First-principles data

When 3C-SiC:Cd (F-43m, [Cd] = 3.0×10²¹ cm⁻³, 6.25% of Si sites) (periodic array of neutral dopants, at the undoped r2SCAN lattice, no spin-orbit coupling) is calculated with TASK on r²SCAN geometries (remark: not checked against measurements; its carriers are neither clearly free nor bound; the valence band edge is ill-defined), the calculated lowest minority-spin in-gap impurity band centre, E − E_VBM is 0.29 eV, the calculated lower edge of the lowest minority-spin in-gap impurity band relative to the VBM is 0.10 eV, the calculated top of the lowest minority-spin impurity-derived gap band above Ev is 0.89 eV, the fractional occupancy of the lowest in-gap impurity band in the minority spin channel is 90 %, the Cd character of the lowest minority spin in-gap impurity band is 21 % and the projection of the lowest minority-spin in-gap impurity band onto the atoms adjacent to Cd is 43 %.

We ran PBEsol on HSE06 geometries on a Ba-on-Hf substitution next to a Ta-on-Hf substitution in baddeleyite-type hafnium(IV) oxide (charge 0, spin 1/2, about C1 symmetry, nucleus: Hf with 7 O at 2.03 to 2.23 Å, 2.16 Å from the atom with the most spin) (remark: this charge is never the stable one; the isotropic part lacks core polarization) and found that its isotropic hyperfine coupling constant of ¹⁷⁷Hf is -8.64 MHz and its axial part (A∥ − A_iso)/2 of the ¹⁷⁷Hf hyperfine tensor is -0.42 MHz.

We ran r²SCAN on HSE06 geometries on a Ca-on-Ga substitution next to a Cd-on-Ga substitution in wurtzite gallium mononitride (charge -1, spin 1/2, about Cs symmetry, nucleus: Ga with 4 N at 1.90 to 1.96 Å, 3.55 Å from the atom with the most spin, mean of 2 alike) and found that its ⁶⁹Ga quadrupolar coupling constant CQ is -11.7 MHz and its Voronoi spin population of the atom is -0.002 electrons.

We ran PBEsol ΔSCF on r²SCAN+rVV10 geometries on a surface Ga atom (bonded to 3 As, and to F of the adsorbate; 0.4 Å below the adsorbate-free surface's top heavy atom) beside reacted XeF2 (split into Xe (with no bond to the surface), F (on Ga) and F (on As)) on bare In0.5Ga0.5As (110) substrate (coverage 0.69 per nm²) (remark: its lab check passed, but had no case like this; the alloy is an ordered stand-in; other products may be lower) and found that its binding energy offset of the gallium 2p3/2 photoemission peak from the substrate's own peak is -0.13 eV.

When the aqueous cleavage of the B-O bond of B(OH)F-OSi(OH)3 (a cluster model of borosilicate glass) by HO2⁻ (keeping its O-O bond) (3 further explicit waters, etchant at 1 mol/L, associative path) is calculated with PBE0-D3(BJ)/SMD//B3LYP-D4 (remark: this method missed its lab check), the reactant-complex free energy at 25 °C, referenced to the free reactants is -29.5 kJ mol⁻¹, the ΔG‡(TS1) vs. separated reactants (B–O formation + H transfer, 25 °C) is -12.2 kJ mol⁻¹, the relative Gibbs energy of the intermediate adduct (25 °C, separated reactants taken as zero) is -70.4 kJ mol⁻¹, the Gibbs free energy of TS2 (B–O bond cleavage) relative to the separated reactants at 25 °C is 12.1 kJ mol⁻¹ and the G(product complex) − G(separated reactants) at 25 °C is -55.4 kJ mol⁻¹.

We ran rev-vdW-DF2 on the reaction SiCl4* → SiCl3* + Cl* on Si-terminated IrSi(011) (axes b < a < c) precovered with 7.6 Cl per nm² (1.57 nm² cell) (remark: this method missed its lab check on clean surfaces' barriers; the barrier may be too high, as the path starts above the reactants' lowest state; the layer rearranges into a higher form than its reference, and a lower one may exist) and found that its ETS − EIS, with the adsorbed reactant as initial state is 2.54 eV, its apparent activation energy relative to the gas-phase reactant is 2.21 eV and its change in transition-state energy from the clean surface, with both energies relative to the gas is 1.85 eV.

When the reaction Ba(NH3)* + NH3(g) → Ba(NH3)2* at a top Ba atom (originally bonded to 7 F) on BaF2(111) (1.48 nm² cell) is calculated with RPBE//r²SCAN+rVV10 (remark: not checked against measurements), the reaction energy of ligand uptake is 0.06 eV.

When the gas-phase dissociation SeMe(NHtBu)⁻ (in loosely held pieces) → SeMe⁻ + NHtBu is calculated with ωB97M-V//ωB97X-D3(BJ) (remark: not checked against measurements; the ion is at best metastable), the reaction energy for dissociation at 0 K is 0.55 eV.

When vacancy-mediated migration of Na in Al3Ru2 [I4/mmm, no. 139] (on Ru's site, paired with a vacancy of Ru) is calculated with DFT (r2SCAN) (remark: not checked against measurements), the impurity–vacancy binding energy (positive if attractive) is 0.82 eV.

When a Mg-on-Ti substitution next to an O monovacancy in rutile (titanium(IV) oxide) (charge +1, spin 1/2, about C1 symmetry, nucleus: Mg with 5 O at 1.95 to 2.02 Å, part of the defect, 2.0 Å from the atom with the most spin) is calculated with r²SCAN on HSE06 geometries (remark: this charge is never the stable one; the isotropic part lacks core polarization), the isotropic part of the ²⁵Mg hyperfine tensor is 3.31 MHz and the axial component b of the ²⁵Mg hyperfine tensor (A∥ = A_iso + 2b) is -0.23 MHz.

When a Ga atom (bonded to 6 O at 1.92 to 2.09 Å) in amorphous In-Ga-Zn oxide (In:Ga:Zn = 2:3:1) (defect-free, quenched sample 4) is calculated with r²SCAN with semicore states (remark: such values missed their lab check; a learned potential made the glass), the C_Q(⁷¹Ga) is -12.0 MHz.

When the band of the umbrella of CH3 bonded to C (mixed with the wag of CH2 bonded to C and N; 2 modes per cell) at the reacting site before the step O-SiH2(NEt2)* + H2O → O-SiH2(OH)* + HNEt2 (earlier: SiH2(NEt2)2 binds at O-H and loses NEt2 as HNEt2) on amorphous InGaZnO4 with 6.9 OH per nm² (1.2 nm² cell) is calculated with DFT-PBEsol (remark: not checked against measurements; one small patch, and a learned potential made the glass; rough, from few k-points), the per-cell infrared absorption intensity summed over x and y in the surface plane is 23 km/mol.

When the reaction BH2* → BH* + H* (decomposition of an adsorbed fragment; the group's H moves to a surface Si atom that is bonded to its site) at the two atoms of one dimer (Si-BH2 and bare Si) on 3C-SiC(001)-2×1 with the rest of the surface covered by H (1.52 nm² cell) is calculated with HSE06-D3(BJ)//r²SCAN+rVV10 (remark: r2SCAN+rVV10 missed its lab check on barriers; other bonds change too; the surface rearranged as it relaxed), the Ea is 1.03 eV and the energy barrier of the reverse step is 1.12 eV.

We ran r²SCAN+rVV10 on the band of the bend of NH bonded to C and two W (mixed with the bend of CH bonded to two C and W; the lower in wavenumber of 2 such; 2 modes per cell) at the reacting site after the step aniline → NHPh* + H* (aniline dissociates at a bond to H) on clean (110) surface of tungsten (1.1 nm² cell) (remark: not checked against measurements; the product may have lower forms) and found that its IIR per cell (E ⊥ surface) is 1.1 km/mol.

When a Ca-on-Sn substitution in rutile tin(IV) oxide [P42/mnm, no. 136] (charge -1, spin 1/2, about Cs symmetry, nucleus: Sn with 6 O at 2.06 to 2.08 Å, 3.58 Å from the atom with the most spin) is calculated with PBEsol on HSE06 geometries (remark: the isotropic part lacks core polarization), the isotropic ¹¹⁹Sn hyperfine coupling constant A_iso is 25.3 MHz and the anisotropic ¹¹⁹Sn hyperfine coupling constant b (A∥ = a + 2b) is -0.29 MHz.

When one triplet O2 molecule in amorphous Zr2Al2O7 network (at one cell's bottleneck, in a ring of 3 Al, 3 Zr and 6 O atoms, centred 0.66 Å from the nearest atom of the undisturbed glass, closest contact O to Zr 2.18 Å) is calculated with transition-state theory on r²SCAN+rVV10 (remark: not checked against measurements; a learned potential made the glass; bonds of the glass change; the search can miss sites where the gas takes an electron or reacts; for the intact gas, which may also react with the glass; uncertain by an order of magnitude or more; a real film may be far more permeable), the log10 permeability coefficient (mol m⁻¹ s⁻¹ Pa⁻¹) for that cell at 25 °C, dilute gas is -67.7, the log10 permeability coefficient (mol m⁻¹ s⁻¹ Pa⁻¹) for that cell at 200 °C, dilute gas is -48.3 and the log10 permeability coefficient (mol m⁻¹ s⁻¹ Pa⁻¹) for that cell at 400 °C, dilute gas is -38.4.